Simulation summary

At the DFT-LDA level, CGe$_{3}$Sn$_{2}$ (No. 8) shows a volume of 21.8 Å³ per atom.